DFT results

## monolayer α-In2Se3-type Al2SSe2 whose planes run S, Al, Se, Al, Se from the bottom, uniform switching at fixed lattice from fourfold-below, sixfold-above, s = path length summed over all atoms, polar form having its fourfold metal below
r2SCAN+rVV10 results
remark: not checked against measurements
electrostatic potential step ΔV at path length s = 2.44 Å (upper minus lower vacuum): 0.24 V
electrostatic potential step ΔV at path length s = 2.75 Å (upper minus lower vacuum): 0.71 V
electrostatic potential step ΔV at path length s = 3.07 Å (upper minus lower vacuum): 1.13 V
electrostatic potential step ΔV at path length s = 3.49 Å (upper minus lower vacuum): 1.55 V
electrostatic potential step ΔV at path length s = 3.95 Å (upper minus lower vacuum): 1.91 V
electrostatic potential step ΔV at path length s = 4.3 Å (upper minus lower vacuum): 2.05 V